First-principles data

When RuO4 + H2 → RuH(O)3(OH) (addition, gas phase) is calculated with transition-state theory with Eckart tunneling on ωB97M-V//ωB97X-D3(BJ) (remark: not checked against measurements; may be far slower at low pressure), the log10(k_∞/cm³ molecule⁻¹ s⁻¹) at 100 °C is -42.5, the log10(k_∞/cm³ molecule⁻¹ s⁻¹) at 200 °C is -37.1, the log10(k_∞/cm³ molecule⁻¹ s⁻¹) at 300 °C is -32.9 and the log10(k_∞/cm³ molecule⁻¹ s⁻¹) at 400 °C is -29.8.

When the gas-phase abstraction SiBr4 + SiH3 → SiBr3 + SiH3Br is calculated with transition-state theory with Eckart tunneling on PW6B95-D3(BJ)//ωB97X-D3(BJ), the log10(k_∞/cm³ molecule⁻¹ s⁻¹) at 100 °C is -15.8, the log10(k_∞/cm³ molecule⁻¹ s⁻¹) at 200 °C is -15.2, the log10(k_∞/cm³ molecule⁻¹ s⁻¹) at 300 °C is -14.8 and the log10(k_∞/cm³ molecule⁻¹ s⁻¹) at 400 °C is -14.5.

We ran transition-state theory with Eckart tunneling on PBE0-D3(BJ)//ωB97X-D3(BJ) on the homogeneous gas-phase protolytic reaction between NbI5 and HCOOH producing Nb(HCOO)I4 and HI (remark: the same calculation in ωB97M-V missed its lab check on rates; overstated, as the saddle lies below the reactants; another path may be far faster) and found that its log10(k_∞/cm³ molecule⁻¹ s⁻¹) at 100 °C is -15.1, its log10(k_∞/cm³ molecule⁻¹ s⁻¹) at 200 °C is -14.9, its log10(k_∞/cm³ molecule⁻¹ s⁻¹) at 300 °C is -14.8 and its log10(k_∞/cm³ molecule⁻¹ s⁻¹) at 400 °C is -14.7.

We ran transition-state theory with Eckart tunneling on ωB97M-V//ωB97X-D3(BJ) on the gas-phase reaction HN(CH3)2 + SiH(OSiH3)3 → H2 + Si(OSiH3)3(N(CH3)2) (second reactant: a molecular model of a hydride; surface modeled: silica) (remark: not checked against measurements) and found that its log10(k_∞/cm³ molecule⁻¹ s⁻¹) at 100 °C is -30.6, its log10(k_∞/cm³ molecule⁻¹ s⁻¹) at 200 °C is -27.5, its log10(k_∞/cm³ molecule⁻¹ s⁻¹) at 300 °C is -25.3 and its log10(k_∞/cm³ molecule⁻¹ s⁻¹) at 400 °C is -23.8.

When the insertion Ti(CH3)Cl3(g) + SiH2(g) → Ti(SiH2CH3)Cl3(g) is calculated with transition-state theory with Eckart tunneling on r2SCAN-D4//ωB97X-D3(BJ) (remark: the same calculation in ωB97M-V missed its lab check on rates; overstated, as the saddle lies below the reactants; may be far slower at low pressure), the log10(k_∞/cm³ molecule⁻¹ s⁻¹) at 100 °C is -12.4, the log10(k_∞/cm³ molecule⁻¹ s⁻¹) at 200 °C is -12.6, the log10(k_∞/cm³ molecule⁻¹ s⁻¹) at 300 °C is -12.6 and the log10(k_∞/cm³ molecule⁻¹ s⁻¹) at 400 °C is -12.7.

We ran transition-state theory with Eckart tunneling on PBE0-D3(BJ)//ωB97X-D3(BJ) on the gas-phase oxidative addition of H2O to Ru(CO)4 to form RuH(OH)(CO)4 (remark: the same calculation in ωB97M-V missed its lab check on rates; may be far slower at low pressure) and found that its log10(k_∞/cm³ molecule⁻¹ s⁻¹) at 100 °C is -25.1, its log10(k_∞/cm³ molecule⁻¹ s⁻¹) at 200 °C is -22.7, its log10(k_∞/cm³ molecule⁻¹ s⁻¹) at 300 °C is -21.0 and its log10(k_∞/cm³ molecule⁻¹ s⁻¹) at 400 °C is -19.8.

When the gas-phase protolysis AlH(CH3)2 + HI → AlH(CH3)I + CH4 is calculated with transition-state theory with Eckart tunneling on ωB97M-V//ωB97X-D3(BJ) (remark: this method missed its lab check on rates), the log10(k_∞/cm³ molecule⁻¹ s⁻¹) at 100 °C is -15.1, the log10(k_∞/cm³ molecule⁻¹ s⁻¹) at 200 °C is -14.6, the log10(k_∞/cm³ molecule⁻¹ s⁻¹) at 300 °C is -14.3 and the log10(k_∞/cm³ molecule⁻¹ s⁻¹) at 400 °C is -14.0.

When the gas-phase abstraction Ir(EtCp)(chd) + H → Ir(cyclo[CH2CHCHCHCHCH])(EtCp) + H2 (chd: 1,3-cyclohexadiene) is calculated with transition-state theory with Eckart tunneling on PW6B95-D3(BJ)//ωB97X-D3(BJ) (remark: not checked against measurements), the log10(k_∞/cm³ molecule⁻¹ s⁻¹) at 100 °C is -12.1, the log10(k_∞/cm³ molecule⁻¹ s⁻¹) at 200 °C is -11.8, the log10(k_∞/cm³ molecule⁻¹ s⁻¹) at 300 °C is -11.6 and the log10(k_∞/cm³ molecule⁻¹ s⁻¹) at 400 °C is -11.4.

When the O-atom transfer MoO2F2(g) + CO(g) → MoOF2(g) + CO2(g) is calculated with transition-state theory with Eckart tunneling on r2SCAN-D4//ωB97X-D3(BJ) (remark: the same calculation in ωB97M-V missed its lab check on rates; needs a change of spin, so may be far slower), the log10 of the HPL rate coefficient (cm³ molecule⁻¹ s⁻¹) on the singlet PES at 100 °C is -25.7, the log10 of the HPL rate coefficient (cm³ molecule⁻¹ s⁻¹) on the singlet PES at 200 °C is -23.1, the log10 of the HPL rate coefficient (cm³ molecule⁻¹ s⁻¹) on the singlet PES at 300 °C is -21.4 and the log10 of the HPL rate coefficient (cm³ molecule⁻¹ s⁻¹) on the singlet PES at 400 °C is -20.2.

When the gas-phase silylation reaction RuCl2(CO)3 + Si2H6 → Ru(SiH3)Cl(CO)3 + SiH3Cl is calculated with transition-state theory with Eckart tunneling on ωB97M-V//ωB97X-D3(BJ) (remark: not checked against measurements; overstated, as the saddle lies below the reactants), the log10(k_∞/cm³ molecule⁻¹ s⁻¹) at 100 °C is -11.3, the log10(k_∞/cm³ molecule⁻¹ s⁻¹) at 200 °C is -12.2, the log10(k_∞/cm³ molecule⁻¹ s⁻¹) at 300 °C is -12.8 and the log10(k_∞/cm³ molecule⁻¹ s⁻¹) at 400 °C is -13.1.

When the gas-phase silylation reaction Ga(CH3)3 + SiH4 → Ga(SiH3)(CH3)2 + CH4 is calculated with transition-state theory with Eckart tunneling on PW6B95-D3(BJ)//ωB97X-D3(BJ) (remark: not checked against measurements), the log10(k_∞/cm³ molecule⁻¹ s⁻¹) at 100 °C is -32.0, the log10(k_∞/cm³ molecule⁻¹ s⁻¹) at 200 °C is -28.0, the log10(k_∞/cm³ molecule⁻¹ s⁻¹) at 300 °C is -25.3 and the log10(k_∞/cm³ molecule⁻¹ s⁻¹) at 400 °C is -23.4.

We ran transition-state theory with Eckart tunneling on PW6B95-D3(BJ)//ωB97X-D3(BJ) on the gas-phase reaction Hf(CH3O)(MeCp)2(CH3) + cyclo[NHSiH2NHSiH2] → Hf(cyclo[NSiH2NHSiH2])(CH3O)(MeCp)(CH3) + MeCpH (second reactant: a molecular model of a silazane ring of two Si; surface modeled: silicon nitride; MeCpH: 1-methylcyclopentadiene) (remark: not checked against measurements; a structure keeps a stray imaginary mode) and found that its log10(k_∞/cm³ molecule⁻¹ s⁻¹) at 100 °C is -30.7, its log10(k_∞/cm³ molecule⁻¹ s⁻¹) at 200 °C is -27.6, its log10(k_∞/cm³ molecule⁻¹ s⁻¹) at 300 °C is -25.5 and its log10(k_∞/cm³ molecule⁻¹ s⁻¹) at 400 °C is -24.0.

When the gas-phase reaction CoCp(CO) + Si(OH)(CH3)(OSiH3)2 → CoH(OSi(CH3)(OSiH3)2)Cp(CO) (second reactant: a molecular model of a silanol beside a methyl; surface modeled: a low-k organosilicate) is calculated with transition-state theory with Eckart tunneling on PW6B95-D3(BJ)//ωB97X-D3(BJ) (remark: not checked against measurements; needs a change of spin, so may be far slower), the log10 of the HPL rate coefficient (cm³ molecule⁻¹ s⁻¹) on the singlet PES at 100 °C is -29.6, the log10 of the HPL rate coefficient (cm³ molecule⁻¹ s⁻¹) on the singlet PES at 200 °C is -27.2, the log10 of the HPL rate coefficient (cm³ molecule⁻¹ s⁻¹) on the singlet PES at 300 °C is -25.6 and the log10 of the HPL rate coefficient (cm³ molecule⁻¹ s⁻¹) on the singlet PES at 400 °C is -24.4.

We ran transition-state theory with Eckart tunneling on PBE0-D3(BJ)//ωB97X-D3(BJ) on the gas-phase silylation reaction SiH3N(CH3)2 + SiH2Cl2 → SiH3SiHCl2 + HN(CH3)2 (remark: not checked against measurements) and found that its log10(k_∞/cm³ molecule⁻¹ s⁻¹) at 100 °C is -32.3, its log10(k_∞/cm³ molecule⁻¹ s⁻¹) at 200 °C is -28.6, its log10(k_∞/cm³ molecule⁻¹ s⁻¹) at 300 °C is -26.2 and its log10(k_∞/cm³ molecule⁻¹ s⁻¹) at 400 °C is -24.5.

When the gas-phase silylation CrO2Cl2 + Si2H6 → CrO2(SiH3)Cl + SiH3Cl is calculated with transition-state theory with Eckart tunneling on PBE0-D3(BJ)//ωB97X-D3(BJ) (remark: not checked against measurements), the log10(k_∞/cm³ molecule⁻¹ s⁻¹) at 100 °C is -34.0, the log10(k_∞/cm³ molecule⁻¹ s⁻¹) at 200 °C is -29.9, the log10(k_∞/cm³ molecule⁻¹ s⁻¹) at 300 °C is -27.2 and the log10(k_∞/cm³ molecule⁻¹ s⁻¹) at 400 °C is -25.3.

When the gas-phase ligand exchange NbCl5 + AlH3 → NbHCl4 + AlH2Cl is calculated with transition-state theory with Eckart tunneling on ωB97M-V//ωB97X-D3(BJ) (remark: not checked against measurements; in ωB97M-V at 300 °C it's limited by collisions, so only an upper bound; overstated, as the saddle lies below the reactants), the log10(k_∞/cm³ molecule⁻¹ s⁻¹) at 100 °C is -9.4, the log10(k_∞/cm³ molecule⁻¹ s⁻¹) at 200 °C is -9.3, the log10(k_∞/cm³ molecule⁻¹ s⁻¹) at 300 °C is -9.3 and the log10(k_∞/cm³ molecule⁻¹ s⁻¹) at 400 °C is -9.2.